First-principles data

amorphous InGaZnO4 (cooled at 3 K/ps), Ga atom (bonded to 4 O; 3.73 Å from the defect) at interstitial H (charge +1; as a hydroxyl; nearest metals Ga at 2.2 Å, Zn at 2.4 Å, Zn at 2.4 Å, Zn at 2.5 Å and In at 2.7 Å) by r2SCAN (remark: not checked against measurements; a learned potential made the glass; without the cell's charged background, about 0.2 eV higher per unit of positive charge; with the core hole its sign may differ) -> initial-state Ga 1s core-level binding energy shift relative to the Ga average in the defect-free film 0.22 eV, initial-state contribution to the Ga 1s binding energy shift, referenced to the same atom with no defect present 0.12 eV
4H-SiC in P63mc, Ga on Si's site next to S on C's site, 4H polytype, charge 0, spin 1/2, on the hexagonal site of C and the hexagonal site of Si, about C1 symmetry, nucleus: Si with 3 C at 1.84 Å and 1 S at 2.17 Å, 3.62 Å from the atom with the most spin by r²SCAN on HSE06 geometries (remark: may not be the lowest state of this charge; the cell is far too small for this state; sensitive to the k-mesh) -> Voronoi spin population of the atom 0.074 electrons
hydroxylated bixbyite In₂O₃(111) with 3.4 bridging OH/nm², reaction O-H* + SiH2(NEt2)2 → O-SiH2(NEt2)* + HNEt2 (first ligand exchange), 1.78 nm² cell by r²SCAN+rVV10 (remark: not checked against measurements) -> reaction energy ΔE, separated reactants → separated products -1.20 eV, reaction energy ΔE, separated reactants → separated products, at the most favorable site found -1.42 eV, reaction energy from separated reactants to adsorbed products, before desorption -1.46 eV, desorption energy of the gaseous product 0.26 eV
CHCH2NH2 adsorbed on Co/Si-terminated CoSi2(110) by r²SCAN+rVV10//rev-vdW-DF2 (remark: the same calculation in rev-vdW-DF2 missed its lab check) -> ΔEf (vs. CH₄(g), NH₃(g), H₂(g)) 1.05 eV
hydroxylated monoclinic ZrO2(-111), with 4.5 bridging OH per nm², surface O atom (bonded to 2 Zr, and to Zr of the adsorbate; 0.3 Å below the adsorbate-free surface's top heavy atom; one of 2 alike) beside the adsorbed product of the step O-H* + (O)2Zr(C5H5)(NMe2)* → (O)3Zr(C5H5)* + HNMe2 (earlier: ZrCp(NMe2)3 binds at O-H and loses NMe2 as HNMe2, then the grafted group loses NMe2 as HNMe2 to another O-H), coverage 0.75 per nm² by r²SCAN+rVV10 (remark: the product may have lower forms) -> d_min(O–Zr) 2.19 Å, maximum bond distance r_max(O–Zr) 2.22 Å, surface–adsorbate O–Zr bond length 1.98 Å
(101̄0) face of beta-Si₃N₄ carrying 4.5 NH₂ sites and 4.5 NH sites per nm², band of the antisymmetric Hf-N stretch of N bonded to two C and Hf (mixed with the rock of CH3 bonded to N; one mode per cell) at the reacting site after the step N-H* + Hf(NMe2)4 → N-Hf(NMe2)3* + HNMe2, 1.3 nm² cell by PBEsol (remark: not checked against measurements; the product may have lower forms; less sure, as it couples to atoms that were held) -> per-cell infrared absorption intensity for light polarized normal to the surface 0.6 km/mol
hexagonal GaN, Fe–Be defect pair (Fe_Ga–Be_Ga), charge -1, spin 5/2, about C1 symmetry, nucleus: Ga with 4 N at 1.94 to 1.96 Å, 3.21 Å from the atom with the most spin, mean of 2 alike by DD-PBE0 on HSE06 geometries (remark: the isotropic part lacks core polarization) -> gallium-69 contact hyperfine constant 6.67 MHz, axial hyperfine coupling constant b of ⁶⁹Ga (with A∥ = a + 2b) 0.91 MHz
uncovered (110) face of molybdenum, C atom (bonded to 2 H, and to 3 Mo of the surface) of intact adsorbed CH2, coverage 0.89 per nm² by RPBE ΔSCF on r²SCAN+rVV10 geometries -> C 1s core-level binding energy (CLBE, Fermi-level reference, aligned to one measured peak) 283.46 eV
Si(110) with H termination away from the reaction site, reaction GeCl4(g) → GeCl3* + Cl* (dissociative adsorption) at two top atoms that face each other across a trough (bare Si and bare Si), 1.25 nm² cell by RPBE//r²SCAN+rVV10 (remark: r2SCAN+rVV10 missed its lab check on barriers) -> activation barrier relative to the adsorbed state 0.04 eV, energy of the transition state above the separated reactants 0.25 eV, reverse reaction barrier 2.17 eV, maximum uphill energy along the reaction pathway, from any state to any later one 0.25 eV
Zn_Al defect near the interface between amorphous Al₂O₃ and the amorphous In₃GaZn₂O₈ beneath it, 0.7 Å into the amorphous Al2O3 from interface 2, at a site bonded to 5 O by HSE06 (remark: one site in one model) -> spin-only total magnetic moment of the supercell, charge state 0 1 μ_B, d(Zn–O), shortest bond of the Zn atom, q = 0 1.882 Å, intrinsic atomic orbital (IAO) partial charge of Zn in charge state 0 1.67 e, highest Hirshfeld atomic spin density, on O, q = 0 0.31 μ_B
transition state of the gas-phase ligand exchange Rh(hfac)(CO)2 + Al(CH3)2Cl → RhCl(CO)2 + Al(hfac)(CH3)2, singlet path; hfac: hexafluoroacetylacetonate by ωB97X-D3(BJ) -> forming Al–O bond length 1.94 Å, Mayer's bond order for the nascent aluminum-oxygen bond 0.42
reaction Ir(cod)(Cp)* → Ir(Cp)* + cod* on Ir(111) precovered with 1.2 (Cp) per nm², 1.61 nm² cell, cod: 1,5-cyclooctadiene by rev-vdW-DF2 (remark: a stray imaginary mode, so a lower structure may lie near; DFT didn't follow the whole path) -> dTS(Ir-C), breaking bond 2.26 Å, magnitude of the imaginary frequency at the transition state in the rigid-slab approximation 188 1/cm, net QTAIM charge on the adsorbate in the transition state 0.28 e, ZPVE correction to the forward barrier height -0.21 eV
non-crystalline In-Zn oxide of metal composition In:Zn = 5:1, In atom (bonded to 4 O and 1 H; to 5 O without the defect; 2.20 Å from the defect) at an O vacancy holding one H (charge +1; as H on metal; the missing O was bonded to 3 In; nearest metals In at 2.1 Å, In at 2.3 Å, In at 2.4 Å, Zn at 3.1 Å and In at 3.8 Å) by LAK on r²SCAN geometries (remark: such values missed their lab check, which had only other elements; a learned potential made the glass; the sign means little, as η is near 1) -> QCC C_Q for In-115 261 MHz
splitting of surface-bound Ta(CH₃OH)(CH₃O)₂N into surface-bound Ta(CH₃O)₂N and CH₃OH on the nitrogen-terminated (101̄1) face of the epsilon phase of TaN by optB88-vdW//rev-vdW-DF2 (remark: the same calculation in rev-vdW-DF2 missed its lab check; the barrier may be too low, as DFT didn't follow the whole path) -> activation energy from the adsorbed reactant 0.29 eV
OH adsorbed on bare amorphous HfO2, coverage 0.84 per nm², intact by ωB97M-V//r²SCAN+rVV10 (remark: not checked against measurements; one small patch, and a learned potential made the glass) -> adsorption energy, defined as E(adsorbate/surface) − E(surface) − E(free adsorbate) -1.71 eV
zinc-blende InP in F-43m, C on P's site next to Se on P's site, in its lowest form at each charge by HSE06 -> ΔEf (q = 0) at a hydrostatic volume change ΔV/V0 = -1.5% -99 meV, ΔEf (q = 0) at a hydrostatic volume change ΔV/V0 = +1.5% 94 meV, ΔEf at -2% biaxial strain in the (001) plane, lowest-energy defect orientation, q = 0 -132 meV, ΔEf at +2% biaxial strain in the (001) plane, lowest-energy defect orientation, q = 0 102 meV, ΔE_form (-1% strain, uniaxial stress ∥ [110], q = 0, most stable orientation) -33 meV, ΔE_form (+1% strain, uniaxial stress ∥ [110], q = 0, most stable orientation) 21 meV